Computed values

When monoclinic TlIn4Br3I2 [C2/m] is calculated with DFT-PBEsol, the bulk modulus is 16 GPa.
When cubic Ta2WNb [F-43m] is calculated with DFT (r2SCAN), the bulk modulus is 222 GPa.
We ran DFT-PBEsol on tetragonal In2SnSe [I-42d] and found that its bulk modulus is 40 GPa.
We ran SevenNet-0 (machine-learned potential) on rhombohedral Li2NbAsO6 [R-3] and found that its bulk modulus is 152 GPa.
Experiment gives In (I4/mmm) a bulk modulus of 41.1 GPa (300 K). We ran DFT-PBEsol on tetragonal In [I4/mmm] and found that its bulk modulus is 45 GPa.
When hexagonal Ta4Mo3 [P6/mmm] is calculated with hybrid DFT (HSE06), the bulk modulus is 232 GPa.
We ran MACE-MPA-0 (machine-learned potential) on orthorhombic SrGa2O4 [Pnma] and found that its bulk modulus is 146 GPa.
We ran DFT-PBEsol on tetragonal LaYV2O8 [I-4m2] and found that its bulk modulus is 125 GPa.
When NaCaCdP [F-43m] is calculated with DFT-PBEsol, the bulk modulus is 40 GPa.
When monoclinic Ba3Sr2CaSi2Cl4 [C2] is calculated with PET-OMat-S (machine-learned potential), the bulk modulus is 21 GPa.
We ran hybrid DFT (HSE06) on trigonal La3SbBi2 [P-3m1] and found that its bulk modulus is 53 GPa.
When monoclinic Ca4O4BrCl3 [Cm] is calculated with MACE-MPA-0+D3(BJ) (machine-learned potential), the bulk modulus is 26 GPa.
When orthorhombic Sr2ZnSbBi [Pmmn] is calculated with PET-OMAD-S+D3(BJ) (machine-learned potential), the bulk modulus is 39 GPa.
When AcSBr [P4/nmm] is calculated with PET-MAD-S 1.6 (machine-learned potential), the bulk modulus is 53 GPa.
When orthorhombic CsTe [Pbam] is calculated with PET-OMAD-S (machine-learned potential), the bulk modulus is 13 GPa.
We ran PET-OMAD-S+D3(BJ) (machine-learned potential) on tetragonal BeZnCd2Se4 [P-42m] and found that its bulk modulus is 64 GPa.